First-principles data

At the HSE06+D3(BJ) level, monoclinic BiHf₂Ni₂Sb (space group C2/m) (remark: doubtful: it includes the strain energy of another functional's geometry) shows an enthalpy of mixing ΔH_mix from the Pmma end members HfNiBi and HfNiSb of -2.253 meV atom⁻¹.